Calculated properties

## La<sub>2</sub>AsSb (space group No. 194), neutral Sb vacancy, 32-atom supercell, elemental reference states
MACE-MPA-0 (machine-learned potential) results
defect formation energy: 2.07 eV

## Al<sub>2</sub>Ga<sub>2</sub>N<sub>3</sub>P (space group No. 160), neutral antisite P on the Ga sublattice (next to 1 N), 32-atom supercell, elemental reference states
DFT (r2SCAN) results
remark: doubtful
defect formation energy: 0.64 eV

## Ni<sub>4</sub>PdCo<sub>2</sub>Fe (space group No. 115), neutral antisite Fe on the Pd sublattice, 32-atom supercell, elemental reference states
r2SCAN+rVV10 results
remark: doubtful: it includes the strain energy of another functional's geometry
defect formation energy: 0.02 eV

## fcc Ir, neutral Ir interstitial, 27-atom supercell, elemental reference states
MEAM (force field) results
defect formation energy: 18.35 eV

## Pb<sub>3</sub>SSe<sub>2</sub> (space group No. 2), neutral Pb vacancy (site 1 of 4), 24-atom supercell, elemental reference states
hybrid DFT (HSE06) results
remark: doubtful: it includes the strain energy of another functional's geometry
defect formation energy: 2.72 eV

## In<sub>8</sub>Se<sub>7</sub>S (space group No. 156), neutral antisite S on the Se sublattice (site 7 of 7), 48-atom supercell, elemental reference states
r2SCAN+D3(BJ) results
defect formation energy: -0.18 eV

## NiCu2Al4 (space group I4/mmm), neutral Cu vacancy, 28-atom cell, from the pure elements
optB88-vdW results
remark: doubtful: it includes the strain energy of another functional's geometry
defect formation energy: 0.09 eV

## AlCuAgSc (space group No. 216), neutral antisite Ag on the Al sublattice, 32-atom supercell, elemental reference states
AM05 results
remark: doubtful: it includes the strain energy of another functional's geometry
defect formation energy: 0.83 eV

## Sn<sub>2</sub>La<sub>6</sub>Te<sub>3</sub>S (space group No. 2), neutral La vacancy (next to 3 Sn and 3 Te), 36-atom supercell, elemental reference states
MACE-MPA-0 (machine-learned potential) results
defect formation energy: 3.33 eV

## ZrHf<sub>5</sub>N<sub>5</sub> (space group No. 12), neutral Hf vacancy (site 3 of 3), 33-atom supercell, elemental reference states
DFT-PBEsol results
defect formation energy: 3.20 eV

## Cu<sub>5</sub>Pd<sub>2</sub>Rh (space group No. 139), neutral Pd vacancy, 32-atom supercell, elemental reference states
r2SCAN+SOC results
remark: doubtful: it includes the strain energy of another functional's geometry
defect formation energy: 1.38 eV

## CrNaCs<sub>2</sub>F<sub>6</sub> (space group No. 225), neutral Cr vacancy, 40-atom supercell, elemental reference states
DFT (r2SCAN) results
remark: doubtful: the run may have ended in a false, metastable or unconverged electronic or spin state
defect formation energy: 12.53 eV

## Ca4LaSe5 (space group I4/mmm), neutral Se vacancy (next to 2 Ca and 4 La), 30-atom cell, from the pure elements
vdW-DF3-opt2 results
remark: doubtful: it includes the strain energy of another functional's geometry
defect formation energy: 4.95 eV

## SiSn (space group Fmmm), neutral Si vacancy, 32-atom cell, Sn-rich
DFT (r2SCAN) results
defect formation energy: 1.38 eV

## GaCrB<sub>2</sub>O<sub>6</sub> (space group No. 148), neutral B vacancy, 40-atom supercell, elemental reference states
hybrid DFT (HSE06) results
remark: doubtful: it includes the strain energy of another functional's geometry
defect formation energy: 9.81 eV

## Bi<sub>2</sub>Ti<sub>6</sub>N (space group No. 164), neutral O at an interstitial site, 27-atom supercell, elemental reference states
hybrid DFT (HSE06) results
remark: doubtful: it includes the strain energy of another functional's geometry
defect formation energy: -3.74 eV

## Cu<sub>2</sub>YMg<sub>4</sub> (space group No. 166), neutral antisite Y on the Mg sublattice (4-fold site), 28-atom supercell, elemental reference states
PET-MAD-S 1.6 (machine-learned potential) results
defect formation energy: 0.44 eV

## MoW<sub>4</sub>Ta<sub>3</sub> (space group No. 146), neutral Mo vacancy, 32-atom supercell, elemental reference states
DFT-PBEsol results
defect formation energy: 3.70 eV

## K<sub>3</sub>TeH (space group No. 221), neutral K vacancy, 40-atom supercell, elemental reference states
r2SCAN+D3(BJ)-ATM results
defect formation energy: 2.86 eV

## ZnRu<sub>4</sub>Ti<sub>5</sub> (space group No. 123), neutral Ru vacancy (site 2 of 2), 40-atom supercell, elemental reference states
DFT (r2SCAN) results
defect formation energy: 3.22 eV

## AlPtTa (space group No. 216), neutral Al vacancy, 24-atom supercell, elemental reference states
DFT (LDA) results
remark: doubtful: it includes the strain energy of another functional's geometry
defect formation energy: 4.59 eV

## Ni<sub>4</sub>CaSb<sub>2</sub> (space group No. 136), neutral Ca vacancy, 28-atom supercell, elemental reference states
DFT-PBEsol results
defect formation energy: 2.14 eV

## MgGeP<sub>2</sub>O<sub>8</sub> (space group No. 12), neutral H at an interstitial site, 48-atom supercell, elemental reference states
vdW-DF-cx results
remark: doubtful: it includes the strain energy of another functional's geometry
defect formation energy: 1.57 eV

## PdCoSb<sub>2</sub> (space group No. 164), neutral antisite Co on the Sb sublattice, 36-atom supercell, elemental reference states
DFT-PBEsol results
defect formation energy: 2.07 eV

## Mo<sub>5</sub>W<sub>2</sub>Ta (space group No. 139), neutral antisite Mo on the W sublattice, 32-atom supercell, elemental reference states
DFT-PBEsol results
defect formation energy: 0.04 eV

## Zn6SeTe5 (space group Cm), neutral Te vacancy (site 5 of 5), 36-atom cell, from the pure elements
WC results
remark: doubtful: it includes the strain energy of another functional's geometry
defect formation energy: 3.12 eV

## Sn<sub>5</sub>Ge<sub>4</sub>Si<sub>3</sub> (space group No. 8), neutral Ge vacancy (next to 2 Ge and 2 Si), 36-atom supercell, elemental reference states
optB88-vdW results
remark: doubtful: it includes the strain energy of another functional's geometry
defect formation energy: -0.47 eV

## Pd<sub>14</sub>CrTe (space group No. 123), neutral antisite Te on the Pd sublattice (site 3 of 5), 32-atom supercell, elemental reference states
rMS-RPBEl results
remark: doubtful: it includes the strain energy of another functional's geometry
defect formation energy: -1.36 eV

## KMnF2Cl2 (space group C2/m), neutral F vacancy, 24-atom cell, from the pure elements
vdW-DF-C09 results
remark: not the ground state; doubtful: it includes the strain energy of another functional's geometry
defect formation energy: 3.81 eV

## ZrTi3Se8, neutral Ti vacancy in a sheet, 36-atom cell, from the pure elements
DFT (LDA) results
remark: doubtful: it includes the strain energy of another functional's geometry
defect formation energy: 6.14 eV

## AlAg<sub>2</sub>Pd<sub>3</sub> (space group No. 12), neutral Pd vacancy (13-fold site), 36-atom supercell, elemental reference states
DFT (r2SCAN) results
defect formation energy: 1.42 eV

## TaHfS2Te2 (space group #156), neutral V_Te (next to 3 Ta), 24-atom supercell, referenced to the pure elements
r2SCAN+D3(BJ) results
defect formation energy: 1.66 eV